{"formula": "hexagonal SiC", "sg": "P63mc, hexagonal", "case": "B interstitial at the C-core 90° basal Shockley partial dislocation, 4H polytype, Burgers vector 1/3⟨1-100⟩, line along ⟨11-20⟩, glide plane (0001), core structure: glide set, with the double-period reconstruction, one defect per 12.3 Å of line", "xc": "DFT (r2SCAN)", "nearest-neighbor distance of B at the dislocation core, charge state -1 [Å]": 1.51, "q_Löwdin(B) at the dislocation core, defect charge q = -1 [e]": -0.14, "core-centre distance of the minimum-energy site, charge -1 [Å]": 1.0, "excess Voronoi volume of its most stable site in the clean dislocation core, for charge state -1 [%]": -0.5}
{"formula": "Ti diffusion along the coincidence interface of Cu(111) with Ru(0001)", "case": "coincidence lattice with 13:12 surface cells, θ = 16.1°, ε(Ru) = -2.7%, -2.7%", "xc": "DFT (r2SCAN)", "remark": "this method missed its lab check; an idealized interface", "segregation energy relative to the most stable site in bulk Cu (negative = favourable) [eV]": -0.99}
{"formula": "GaN", "case": "Li–Li defect pair (Li(Ga)–Li(i)), charge +1, spin 1, about Cs symmetry, nucleus: N with 3 Ga at 1.94 to 1.98 Å and 1 Li at 1.96 Å, with the most spin, mean of 2 alike", "xc": "PBEsol on HSE06 geometries", "¹⁴N Fermi contact hyperfine constant [MHz]": 6.30, "axial part b of the ¹⁴N hyperfine interaction (A∥ = a_iso + 2b) [MHz]": 10.2, "¹⁴N quadrupole coupling constant e²qQ/h [MHz]": 1.24, "local spin population from Voronoi analysis [electrons]": 0.454}
{"formula": "the transition state in the aqueous cleavage of the Si-Si bond of SiH(OSiH3)(SiH3)-SiH3 (a cluster model of silicon's native oxide) by acid hydrolysis with H3O⁺", "case": "3 further explicit waters, etchant at 1 mol/L, direct path with no adduct; at this point: Si-O forms, Si-Si breaks and 2 H transfers", "xc": "B3LYP-D4/C-PCM", "r(Si–Si_leaving) [Å]": 3.124, "imaginary frequency magnitude [1/cm]": 227, "incipient Si–O bond length [Å]": 1.807, "angle between the forming bond and the leaving-group bond [deg]": 172}
{"formula": "a shorted capacitor of wurtzite ZnO (0001) between WSi2(110) electrodes", "case": "8 cation planes thick, tetragonal WSi2 strained to fit the film, abrupt single-domain model, planes counted from the interface that the polarization points away from", "xc": "r2SCAN+rVV10", "remark": "not checked against measurements; the electrode is strained by up to 5.8%", "layer-projected DOS at the Fermi energy, cation layer 7 [per eV per cation]": 0.014, "layer-projected DOS at the Fermi energy, cation layer 8 [per eV per cation]": 0.089}
{"formula": "quartz (SiO2)", "sg": "P3221, trigonal", "case": "Si-site Au (Au(Si)), lowest-energy configuration for each charge state", "xc": "DD-r2SCAN", "remark": "the supercell may bias an open shell's anisotropy; depends on the cell's size; not checked against measurements", "lowest principal value of the force dipole tensor at defect charge q = 0 (positive when it dilates the crystal) [eV]": -3.2, "P2 (q = 0), elastic dipole tensor eigenvalue with P1 ≤ P2 ≤ P3 (positive for expansion) [eV]": 8.4, "maximum eigenvalue of the elastic dipole tensor Pij for q = 0 (positive = expansive) [eV]": 16.7}
{"formula": "MgO", "case": "Li–vacancy defect pair (Li(Mg)–V(O)), charge 0, spin 1/2, about C4v symmetry, nucleus: O with 6 Mg at 2.09 to 2.13 Å, 3.67 Å from the atom with the most spin, mean of 4 alike", "xc": "DD-PBE0 on HSE06 geometries", "¹⁷O Fermi contact term [MHz]": -15.4, "¹⁷O anisotropic HFCC A_aniso (A∥ = A_iso + 2A_aniso) [MHz]": -2.86, "¹⁷O quadrupole coupling constant [MHz]": -0.56, "local spin population from Voronoi analysis [electrons]": 0.018}
{"formula": "amorphous Ga-Zn oxide (Ga:Zn = 1:1)", "case": "O atom (of a hydroxyl; neighbours Ga at 1.88 Å (which has 4 O), Zn at 1.94 Å (4 O); H at 0.981 Å; 0.98 Å from the defect) at interstitial H (charge +1; as a hydroxyl; nearest metals Zn at 2.3 Å, Zn at 2.3 Å, Ga at 2.4 Å, Zn at 2.5 Å and Ga at 3.0 Å)", "xc": "r2SCAN with half a core hole", "remark": "such values missed their lab check; a learned potential made the glass", "O K-edge onset energy relative to that of the same atom in the defect-free cell [eV]": 2.05, "O K-edge XANES centroid shift (same atom, with defect minus without) [eV]": 1.65}